PuRb2Cl5 in Pnma / r2SCAN+rVV10 / heat of formation: -2.5 eV per atom
ZnNaF4 in P21/c / r²SCAN / shortest Zn–F distance: 1.84 angstrom / shortest Na–F distance: 2.23 angstrom